TiMoS$_4$ (P$\bar{6}$m2, no. 187), in the ZrMoS$_4$ lattice | revTPSS | calculated bandgap 0.0 eV
MnGa2O4 (Fd-3m), +1.5% uniaxial strain along [110] | DFT (PBEsol) | volume 11 Å³ per atom